According to HSE, BeCsF$_3$ (Pnma, no. 62) has a calculated band gap E$_g$ of 8.9 eV.

At the HSE level, AgBr$_3$CsK (P2$_1$/m, no. 11) shows a calculated band gap E$_g$ of 3.9 eV.

According to HSE, Cl$_4$I$_2$Tl$_2$W (C2/m, no. 12) has a calculated band gap E$_g$ of 1.1 eV.

At the HSE level, La$_6$P$_2$Se$_3$Te (C2/m, no. 12) shows a calculated band gap E$_g$ of 0.0 eV.

According to HSE, N$_3$WY (R3c, no. 161) has a calculated band gap E$_g$ of 2.5 eV.

At the HSE level, FeIrRuV (Pmmm, no. 47) shows a calculated band gap E$_g$ of 0.0 eV.

According to HSE, Br$_2$FSnTl (P2$_1$/m, no. 11) has a calculated band gap E$_g$ of 3.3 eV.

According to HSE, Li3GaGeO5 (Pna21) has a calculated band gap E$_g$ of 5.3 eV.